Simulation summary

MoMn₂P [Cmcm, no. 63] | r²SCAN | magnitude of the Mn quadrupole coupling constant 9.67 MHz | highest NQR transition frequency for Mn 2.62 MHz | phosphorus electric field gradient (V_zz) 0.54 ×10²¹ V/m² | EFG asymmetry parameter η at the P site 0.56
NiPtZn₂ [P4/mmm, no. 123] | r²SCAN | magnitude of the Zn quadrupole coupling constant 8.88 MHz | highest NQR transition frequency for Zn 2.50 MHz
Li₃EuMnN₃ [R3̄, no. 148] | r2SCAN shifted to the HSE06 gap | refractive index perpendicular to the c axis at 589 nm 1.46 | refractive index n in the crystallographic c direction at λ = 589 nm 2.43
Pt6GaAl [P4/mmm] | r²SCAN | interband contribution to ε_2 at 3 eV 16 | interband contribution to ε_2 at 5 eV 6.3
MgAuZn [P6₃/mmc, no. 194] | r²SCAN | interband contribution to ε_2 at 3 eV 9.6 | interband contribution to ε_2 at 5 eV 3.3
Lu₃HgN [Pm3̄m, no. 221] | r²SCAN | bare plasma frequency ω_pl 0.46 eV | square root of the mean-square Fermi velocity 1.55 ×10⁵ m/s | figure of merit ρ_0λ 378 ×10⁻¹⁶ Ω m²
AcFe₂Cl₈ [P1̄, no. 2] | r2SCAN+U+rVV10 | volume per atom 27 A^3/atom
BiAlCl₆ [P2₁/c, no. 14] | r2SCAN+rVV10 | bulk modulus K 11 GPa
Fr₂AgAuCl₆ [I4/mmm, no. 139] | r2SCAN+rVV10 shifted to the HSE06 gap | long-wavelength index of refraction 2.64 | high-frequency dielectric constant ε_∞ 6.99 | Δn(λ → ∞) 0.972 | Δn(589 nm) 0.226 | E_onset (direct absorption, α = 1/μm) 1.23 eV | calculated excess of the optical onset over the energy gap 0.09 eV
TiTa₃V₈ [P3m1, no. 156] | r²SCAN (remark: metallic, and in good metals electrons carry most of the heat) | K/μ 5.55 | longitudinal elastic wave velocity (v_l) 5.11 km s⁻¹ | shear sound velocity 1.95 km s⁻¹ | mean sound velocity v_m 2.21 km s⁻¹ | T_Debye 268 K | minimum lattice thermal conductivity 0.83 W m-1 K-1
Pd₈Zn₂In [C2/m, no. 12] | r²SCAN | interband contribution to ε_2 at 0.5 eV 58 | interband contribution to ε_2 at 0.75 eV 47 | interband contribution to ε_2 at 1 eV 45 | interband contribution to ε_2 at 1.25 eV 33 | interband contribution to ε_2 at 1.5 eV 27 | interband contribution to ε_2 at 2 eV 18
Sr₂ScHfO₆ [C2/m, no. 12] | HSE06 | maximum absolute local magnetic moment on O (atomic-sphere integration) 0.22 μB